Simulation summary

An O atom (bonded to 1 In, 1 Ga and 1 Zn; 3.90 Å from the defect) at interstitial H (charge +1; as a hydroxyl; nearest metals Zn at 2.5 Å, Ga at 2.5 Å, In at 2.6 Å, Zn at 2.6 Å and In at 2.9 Å) in amorphous InGaZnO4 was studied in HSE06 on r²SCAN geometries (remark: such values missed their lab check; a learned potential made the glass; includes a lasting rearrangement of the glass; the sign means little, as η is near 1), where its NQCC C_Q for ¹⁷O equals 3.82 MHz.